Formula & Symmetry & Case & Functional & Remark & Result \\
\hline
substitutional Ir impurity at a lattice site 3.9 Å beneath the (100) surface of Pd & - & - & r²SCAN+rVV10 on rescaled rev-vdW-DF2 geometries & the same calculation in rev-vdW-DF2 missed its lab check on pure metals & formation energy of substitutional Ir on the Pd site (referenced to the elemental solids) 0.35 eV \\
zinc-blende GaAs & F-43m & Cr on Ga's site, charge 0, spin 3/2, about C3v symmetry, nucleus: As with 4 Ga at 2.45 to 2.46 Å, 6.18 Å from the atom with the most spin, mean of 6 alike & r²SCAN on HSE06 geometries & - & N↑ − N↓ in the atom's Voronoi cell -0.016 electrons \\
Zn-Sn codoped zincblende GaN with 8.33% and 8.33% of the cations replaced, respectively & - & 0 GPa, Ga40Zn4Sn4N48 quasirandom supercell, single configuration & r²SCAN & not checked against measurements & total energy relative to the wurtzite structure -0.6 meV per formula unit \\
cubic BeSe (beryllium selenide) & F-43m & cleavage fracture on (111) planes, split across an interplanar gap of 2.24 Å, exposing beryllium on one face and selenium on the opposite face & PBEsol on rescaled r²SCAN geometries & not checked against measurements; may depend on the slab's thickness & relaxed work of separation W_sep in the 1×1 surface cell (both surfaces combined) 3.37 J/m2; unrelaxed cleavage energy (total for both faces) 3.63 J/m2 \\
ZrSi2 & Cmcm & F migration by the interstitial mechanism, in the fastest direction, along [100] & r²SCAN+rVV10 + harmonic transition-state theory on rescaled r²SCAN geometries and vibrations & not checked against measurements; most of the impurity would be trapped at vacancies, so a measured diffusivity would be lower & log₁₀[D(100 °C)/(m² s⁻¹)] -14.4; log₁₀[D(400 °C)/(m² s⁻¹)] -10.7; log₁₀[D(800 °C)/(m² s⁻¹)] -8.9; Arrhenius activation energy Ea of diffusion at 400 °C 0.62 eV; base-10 logarithm of the Arrhenius prefactor for diffusion in m²/s at 400 °C -6.0 \\
two parallel MoGe2N4 layers in the registry midway between AbBcBbA BcCaCcB and AbBcBbA CaAbAaC & - & stacking listed bottom to top, anions in uppercase & r²SCAN+rVV10 & not checked against measurements & E_rel vs. AbBcBbA BcCaCcB stacking 17.85 meV per unit cell; perpendicular distance between facing atomic planes of neighbouring layers 2.943 Å \\
amorphous SiO2 with 1.4 free OH per nm² & - & reaction Si(acac)3* + Hacac(g) → Si(acac)4* + H* (on O) at a top Si atom (originally bonded to 4 O), 1.45 nm² cell & ωB97M-V//r²SCAN+rVV10 & not checked against measurements; a state may be metastable; another Si also takes a fifth neighbour, which the equation doesn't show; crowded by its periodic images; one patch of a glass that a learned potential made; the site is in a strained three-membered ring; the surface is metastable, as it has a lower form & ligand uptake energy (negative = exothermic) -0.81 eV \\
O vacancy in the near-interface region of amorphous Al2O3 on a single MoS2 layer & - & at a depth of 2.6 Å in amorphous Al2O3 from interface 2, 3-fold coordinated by Al & HISS & one site in one model; a nearby site is lower; a lower state of another sort isn't counted; not converged with the cell's size; a lower structure may be missing; the same calculation in HSE06 missed its lab check & U_eff (q = +1) 0.38 eV \\
near-interfacial V_O defect with one N atom added, a-ZrO2 on a-SiO2 & - & 1.2 angstroms inside the ZrO2 (amorphous) from interface 1 & HSE & one site in one model; the defect moves or rebonds away from this site & net spin polarization N↑ − N↓ in charge state +2 1 μ_B; N–O bond length, the shortest bond of the N atom, in charge state +2 1.329 Å; partial charge of the nitrogen atom from intrinsic atomic orbitals, charge state +2 -0.42 e; Hirshfeld spin moment of the N atom carrying the most spin, charge state +2 0.56 μ_B \\
wurtzite aluminium nitride & - & Al-site Sn (Sn_Al), charge 0, spin 1/2, about Cs symmetry, nucleus: N with 3 Al at 1.89 to 1.91 Å and 1 Sn at 2.10 Å, 2.1 Å from the atom with the most spin & DD-PBE0 on HSE06 geometries & this charge is never the stable one & isotropic part of the nitrogen-14 hyperfine tensor 11.7 MHz; nitrogen-14 anisotropic hyperfine parameter (A∥ − a)/2 0.75 MHz; ¹⁴N nuclear quadrupole coupling constant 1.47 MHz; N↑ − N↓ in the atom's Voronoi cell 0.013 electrons \\
orthorhombic Si2N2O (disilicon dinitride oxide) & Cmc21 & Al-Al pair (Al_Si–Al_Si), charge +1, spin 3/2, about C1 symmetry, nucleus: N with 2 Si at 1.77 to 1.78 Å and 1 Al at 1.89 Å, 2.91 Å from the atom with the most spin & HSE & - & site-projected net spin of p character (PAW sphere) 0.483 electrons \\
cubic HfN (hafnium mononitride) & Fm-3m & K diffusing by the vacancy mechanism, Hf-substitutional, in a pair with V_Hf, rich limits at Δμi = 0 or zero vacancy formation energy, whichever is reached first, without other compounds & RPBE on r²SCAN geometries & the same calculation in r2SCAN missed its lab check; diffusion in real samples may be far faster & Q with thermal equilibrium vacancies (Hf-rich limit) 4.93 eV; Q with thermal equilibrium vacancies (N-rich limit) 4.17 eV \\
amorphous Ga-Zn-O with Ga:Zn = 2:1 & - & O atom (neighbours Ga at 1.87 Å (which has 4 O), Ga at 1.89 Å (4 O), Ga at 1.92 Å (3 O); 3.18 Å from the defect) at an O vacancy holding one H (charge 0; as H on metal; the missing O was bonded to 2 Ga and 1 Zn; nearest metals Ga at 1.8 Å, Ga at 2.0 Å, Zn at 2.4 Å, Ga at 3.6 Å and Ga at 3.6 Å) & HSE06 on r²SCAN geometries & not checked against measurements; a learned potential made the glass; it may ionize in a larger cell; this form is never the stable one in HSE06 & ¹⁷O a_iso -97.0 MHz; principal ¹⁷O hyperfine coupling constant of smallest magnitude -90.0 MHz; principal ¹⁷O HFCC (middle in magnitude) -90.0 MHz; ¹⁷O hyperfine principal value (largest in magnitude) -112 MHz \\
HfZrO4 (hafnium zirconate) & Pc & C-H pair (C_O–H_i), 1Hf+2Zr-coordinated O site (mean 2.11 Å), net spin polarization 0 μB in the +1 charge state and 1 μB in the 0 charge state & r²SCAN & a lower electronic state was found; one charge is never the lowest (negative U); such energies were too low in their lab check & vertical absorption energy for exciting an electron from the defect at charge 0 to the conduction band 4.34 eV \\
monoclinic InGaZnO4 (indium gallium zinc oxide) & P2/m & Al-vacancy pair (Al_Ga–V_Ga), ordered-cation model, N↑ − N↓ equivalent to 0 μB at q = -1 and 1 μB at q = -2, q = -1 not in its lowest-energy configuration but a metastable one & DD-r²SCAN & one charge is never the lowest (negative U); a lower electronic state was found; such values missed their lab check & E_rel (q = -1, from the q = -2 geometry) 0.55 eV; dimensionless Huang–Rhys coupling constant S for the defect relaxing in charge state -1 from its charge -2 geometry 14; 1D effective phonon energy ħΩ, charge -1, -1/-2 CCD 28 meV; E_rel (q = -2, from the q = -1 geometry) 0.61 eV; dimensionless Huang–Rhys coupling constant S for the defect relaxing in charge state -2 from its charge -1 geometry 16; 1D effective phonon energy ħΩ, charge -2, -1/-2 CCD 30 meV \\
amorphous HfO2 on an amorphous In3GaZn2O8 substrate & - & Zn atom (bonded to 4 O at 1.96 to 2.08 Å; 2.0 Å from the defect's centre; 0.1 Å into the amorphous In3GaZn2O8 from the interface) at an O vacancy (charge +2; 0.4 Å into the amorphous HfO2 from the interface) in a stack & PBEsol ΔSCF on HSE06 geometries & atoms' shifts narrowly missed their lab check; one small model of the interface; includes a wider rearrangement of the stack; atoms move off their sites & Zn 2p core-level shift relative to the same atom in the defect-free structure 0.38 eV; Zn 2p chemical shift due to initial-state effects, relative to the same atom in the defect-free system 0.48 eV; final-state (screening) contribution to the Zn 2p binding energy shift relative to the same atom in the defect-free structure -0.10 eV \\
monoclinic ZrO2 & P21/c & Sr on Zr's site, charge -1, spin 1/2, about C1 symmetry & DD-PBE0 on HSE06 geometries & this charge is never the stable one & total oxygen spin population 1.01 electrons; total strontium spin population 0.02 electrons; total zirconium spin population -0.03 electrons \\
a-InGaZnO (In:Ga:Zn = 1:3:2) & - & Ga atom (with a share of the trapped electrons; neighbours O at 1.84, 1.89 and 1.91 Å; nearest metal In at 2.70 Å; 1.37 Å from the defect) at an O vacancy with one H 3.8 Å away (charge -1; as H on metal; the missing O was bonded to 3 Ga; the metals nearest to the vacant site are Ga at 1.4 Å, In at 2.1 Å, Zn at 2.4 Å, Ga at 3.3 Å and Ga at 3.4 Å) & r²SCAN & such values missed their lab check; a learned potential made the glass; metals trap two of the electrons, and in HSE06 such forms are almost never as stable as charge +1 & C_Q (e²qQ/h) of ⁷¹Ga 14.4 MHz; asymmetry ηQ of the quadrupole coupling tensor 0.82 \\
a-InGaZnO (In:Ga:Zn = 2:3:1) & - & O atom (bonded to 3 In and 1 Ga; 2.96 Å from the defect) at an O vacancy (charge +2; the missing O was bonded to 2 In and 2 Ga; nearest metals Ga at 2.4 Å, In at 2.5 Å, Ga at 2.6 Å, In at 2.9 Å and In at 3.6 Å) & r²SCAN & not checked against measurements; a learned potential made the glass; without the cell's charged background, about 0.2 eV higher per unit of positive charge; with the core hole its sign may differ & O 1s BE shift (initial state only) vs. mean O BE of the defect-free film 1.02 eV; change in the atom's initial-state O 1s binding energy on introducing the defect 0.53 eV \\
reaction Al(C2H5)3* → Al(C2H5)2* + C2H5* on the Al/Ni termination of NiAl(110) precovered by PF3 at 2.1 per nm² & - & slab area 0.94 × 10⁻¹⁴ cm² per cell & harmonic transition-state theory on r²SCAN+rVV10//rev-vdW-DF2 & the same calculation in rev-vdW-DF2 missed its lab check on clean surfaces' barriers; may be too fast, as any rise to the separated fragments isn't counted & log10(k1/s⁻¹), forward step, T = 200 °C 12.6; log10(k1/s⁻¹), forward step, T = 300 °C 12.7; log10(k1/s⁻¹), forward step, T = 400 °C 12.7; decadic logarithm of the reactive sticking coefficient at 300 °C in the absence of blocking by the layer 0.0 \\
Ni at the coincidence interface of Ir(111) with Ta-terminated WC-type TaN(0001) & - & one solute atom per 1.02 nm², matched at 16:13 surface cells, rotated by 13.9°, TaN strained by 2.7% and 2.7% & RPBE & the same calculation in r2SCAN missed its lab check; an idealized interface, with no sites tried inside the TaN; the conductor would break within itself first & solute-induced change in the work of separation per solute atom in the Rice-Wang model, solute on the Ir side after fracture (negative = embrittling) 0.08 eV \\
aqueous cleavage of the In-O bond of [In(OH)3-OSi(OH)3]⁻ (a cluster model of a silicate of In) by HF with H3O⁺ & - & route starting with metal binding of the new group, in 1 M pre-associated etchant with 3 extra explicit solvent waters & r²SCAN-D4/SMD//B3LYP-D4 & this method missed its lab check; includes the metal's uptake of water; the metal may hold too few waters; forms with a further bridge, which can be much lower, were left out & Gibbs free energy of the product complex relative to the separated reactants at 25 °C -97.8 kJ mol⁻¹ \\
hexagonal La2O3 & P-3m1 & N on O's site next to interstitial H, charge -1, spin 1/2, on the O site with 6 La at a mean 2.73 Å, about C3v symmetry, nucleus: H with 1 N at 1.05 Å and 3 La at 2.38 Å, part of the defect and with the most spin & DD-PBE0 on HSE06 geometries & this charge is never the stable one & ¹H Fermi contact coupling 0.68 MHz; electron–nuclear dipolar coupling A_dip of ¹H (A∥ = A_iso + 2A_dip) 10.2 MHz; N↑ − N↓ in the atom's Voronoi cell 0.188 electrons \\
amorphous In-Ga-Zn oxide (In:Ga:Zn = 4:1:1) & - & O atom (bonded to 4 In; 3.18 Å from the defect) at an O vacancy holding two H (charge +2; as one H on metal and a hydroxyl; the missing O was bonded to 3 In; nearest metals In at 2.1 Å, In at 2.1 Å, In at 2.2 Å, In at 3.0 Å and In at 3.5 Å) & LAK on r²SCAN geometries & such values missed their lab check; a learned potential made the glass; the structure isn't a minimum in HSE06 & NQCC C_Q for ¹⁷O 1.45 MHz \\